Relaxed structures from a DFT study of these cases:
- an O vacancy with added H near the interface of SiO2 on Si(001)
- an O vacancy near the interface of SiO2 on Si(001)

They can include metastable forms and reference structures, such as a clean host or a free molecule. Learned potentials proposed many of the starting structures, and made any amorphous part.

A periodic cell (H7O85Si166, charge -1), relaxed in HSE06:
258
Lattice="12.1738 0 0 0 12.1738 0 -0.3008 0.1299 29.8115" pbc="T T T"
O 0.964 8.339 0.029
O 5.977 6.089 0.129
Si 9.36 11.268 0.142
O 3.817 1.386 0.248
Si 2.459 8.965 0.416
O 10.423 10.119 0.516
Si 2.266 0.931 0.568
Si 4.487 5.567 0.648
Si 5.296 1.925 0.719
Si 7.463 6.632 0.696
Si 11.724 7.693 0.655
Si 7.12 10.578 0.661
Si 11.903 3.92 0.767
Si 9.557 3.303 0.928
O 9.862 0.335 1.028
Si 2.322 10.989 1.704
Si 3.515 7.351 1.834
Si 6.112 0.087 1.953
Si 1.113 2.442 1.972
Si 12.095 5.884 2.006
Si 7.203 8.6 1.957
Si 10.908 9.444 1.95
Si 4.819 3.747 2.078
Si 8.41 4.984 2.063
Si 9.654 1.412 2.245
Si 0.515 10.426 3.186
Si 4.169 11.568 3.167
Si 2.917 3.153 3.328
Si 1.762 6.654 3.273
Si 5.318 8.019 3.255
Si 6.634 4.295 3.426
Si 10.244 5.57 3.41
Si 9.037 9.103 3.353
Si 7.8 0.7 3.459
Si 11.578 1.791 3.467
Si 3.536 1.231 4.574
Si 1.119 8.558 4.559
Si 4.742 9.811 4.645
Si 10.869 3.689 4.707
Si 2.356 4.929 4.734
Si 5.98 6.188 4.654
Si 8.435 10.971 4.688
Si 12.117 12.118 4.74
Si 7.193 2.494 4.806
Si 9.644 7.355 4.783
Si 1.77 0.622 6.03
Si 5.317 1.846 6.032
Si 4.188 5.542 6.05
Si 11.516 7.983 6.035
Si 2.919 9.166 5.987
Si 6.583 10.379 6.023
Si 9.056 3.084 6.09
Si 0.512 4.317 6.059
Si 7.787 6.744 6.07
Si 10.253 11.566 6.062
Si 9.657 1.238 7.406
Si 1.13 2.466 7.379
Si 4.757 3.688 7.388
Si 8.416 4.913 7.423
Si 12.088 6.146 7.403
Si 3.549 7.363 7.39
Si 7.187 8.568 7.414
Si 10.869 9.766 7.431
Si 2.344 10.977 7.391
Si 5.967 12.204 7.386
Si 7.805 0.646 8.732
Si 11.479 1.869 8.752
Si 2.941 3.09 8.75
Si 6.58 4.283 8.756
Si 10.257 5.531 8.758
Si 1.736 6.733 8.762
Si 5.369 7.954 8.771
Si 9.026 9.147 8.77
Si 0.518 10.408 8.77
Si 4.153 11.587 8.758
Si -0.089 0.068 10.127
Si 3.541 1.258 10.103
Si 7.209 2.467 10.104
Si 10.882 3.702 10.115
Si 2.349 4.904 10.125
Si 5.964 6.107 10.124
Si 9.619 7.315 10.14
Si 1.106 8.559 10.102
Si 4.758 9.777 10.123
Si 8.411 10.997 10.089
Si 5.378 1.857 11.445
Si 10.229 11.629 11.437
Si 1.724 0.689 11.5
Si 9.032 3.109 11.451
Si 0.548 4.273 11.493
Si 4.157 5.505 11.513
Si 7.79 6.683 11.499
Si 11.46 7.936 11.462
Si 2.926 9.148 11.457
Si 6.587 10.405 11.457
Si 5.979 0.057 12.826
Si 9.653 1.296 12.788
Si 4.775 3.647 12.837
Si -0.06 6.111 12.812
Si 7.157 8.553 12.777
Si 10.814 9.785 12.761
Si 2.312 10.982 12.773
Si 1.157 2.492 12.941
Si 8.418 4.867 12.903
Si 3.507 7.344 12.856
Si 8.963 9.209 14.095
Si 0.468 10.374 14.093
Si 4.124 11.58 14.13
Si 7.818 0.755 14.15
Si 11.425 1.905 14.216
Si 10.322 5.5 14.17
Si 5.349 7.979 14.165
Si 3.03 3.07 14.316
Si 6.551 4.228 14.264
Si 1.712 6.694 14.255
Si 9.682 7.397 15.386
Si 8.366 11.071 15.425
Si 5.94 6.156 15.492
Si 1.051 8.575 15.506
Si 4.749 9.798 15.532
Si -0.121 12.194 15.454
Si 3.55 1.136 15.616
Si 10.911 3.728 15.633
Si 7.133 2.402 15.737
Si 2.368 4.904 15.669
Si 0.9 3.3 16.606
Si 7.923 6.588 16.638
Si 6.425 10.94 16.747
Si 10.282 11.374 16.735
Si 1.757 0.171 16.825
Si 11.26 8.408 16.805
Si 2.806 9.389 16.81
Si 8.881 3.565 16.866
Si 5.51 1.05 16.969
Si 4.238 5.574 16.995
O 8.289 5.076 17.141
O 10.726 9.879 17.253
O 2.303 10.851 17.299
H 4.73 4.364 17.722
H 0.703 5.694 17.775
O 7.846 7.64 17.887
H 10.011 12.218 17.928
O 3.059 8.44 18.144
O 6.88 10.173 18.143
O 11.459 7.67 18.238
O 1.321 0.723 18.305
O 1.03 3.341 18.299
O 9.2 3.082 18.407
Si 4.138 7.314 18.621
Si 11.915 6.207 18.745
O 10.584 5.299 18.843
Si 7.022 8.693 18.779
O 5.534 8.089 18.921
Si 1.611 2.076 19.125
Si 4.628 1.327 19.201
O 3.228 2.178 19.313
Si 9.745 4.115 19.537
O 4.363 12.003 19.817
O 3.755 6.735 20.121
O 5.68 2.094 20.173
O 0.454 6.33 20.178
O 7.814 8.836 20.181
O 8.527 4.755 20.383
O 0.827 1.95 20.541
O 10.733 3.327 20.508
H 2.152 11.026 20.618
O 6.135 5.749 20.762
O 8.046 1.43 21.082
H 2.432 7.948 21.098
Si 3.494 11.39 21.061
O 10.638 0.816 21.197
Si 11.556 2.16 21.219
O 8.756 11.119 21.162
Si 4.759 6.361 21.354
Si 6.607 2.029 21.487
Si 7.359 4.957 21.457
Si 8.122 9.68 21.52
Si 0.552 6.954 21.647
Si 9.146 0.413 21.679
O 4.218 10.085 21.691
O 1.737 8.04 21.756
O 6.83 3.535 22.023
O 11.344 7.674 22.049
O 3.413 0.347 22.221
O 5.097 7.69 22.2
O 4.068 5.231 22.279
O 6.732 9.821 22.319
O 9.176 8.974 22.498
O 0.77 5.694 22.639
Si 5.252 9.248 22.589
O 5.91 1.135 22.659
O 11.778 2.641 22.748
O 7.821 5.837 22.742
Si 4.38 1.159 23.214
O 3.918 2.698 23.171
O 9.984 4.559 23.235
Si 10.394 8.226 23.211
O 9.042 0.536 23.294
Si 3.905 4.251 23.55
Si 11.021 3.507 23.876
Si 8.968 5.646 23.861
O 9.767 7.024 24.104
O 2.485 4.538 24.246
Si 1.092 5.319 24.161
O 11.259 9.161 24.219
O 5 9.416 24.19
O 11.311 0.243 24.483
Si 9.863 0.94 24.613
O 4.267 0.485 24.695
O -0.055 4.323 24.738
O 5.059 4.533 24.658
O 10.122 2.523 24.787
O 1.164 6.671 25.024
O 1.714 12.011 24.97
O 4.803 7.061 25.163
O 8.382 5.13 25.269
Si 5.436 8.514 25.464
O 7.06 8.508 25.632
Si 0.239 12.156 25.617
Si 3.104 0.122 25.762
Si 11.18 9.376 25.829
O 9.083 0.449 25.917
Si 4.947 5.614 25.856
O 9.595 9.424 26.124
O -0.227 10.741 26.291
Si 1.131 7.378 26.469
O 2.263 8.533 26.511
O 0.332 1.302 26.591
O 11.874 8.131 26.617
Si 8.077 9.275 26.64
O 2.921 1.402 26.747
Si 7.751 5.083 26.747
O 3.315 11.019 26.726
O 3.682 5.218 26.757
O 6.276 5.733 26.752
O 7.47 10.765 26.833
O 4.812 8.995 26.883
O 7.47 3.564 27.204
Si 8.292 12.106 27.202
Si 3.319 9.497 27.261
Si 1.57 1.927 27.477
O 1.754 3.549 27.634
O 1.401 6.208 27.577
O 7.289 1.053 27.768
Si 2.487 5.005 27.811
O 8.722 5.895 27.764
O 8.166 8.483 28.042
Si 7.291 2.529 28.423
O 9.322 11.737 28.388
Si 8.734 7.162 28.806
O 3.004 9.406 28.848
O 1.286 1.218 28.905
H -0.176 4.284 29.168
H 6.036 10.496 29.228
O 5.896 2.6 29.258
O 3.174 5.177 29.269
O 10.259 7.434 29.343
O 8.554 2.825 29.376
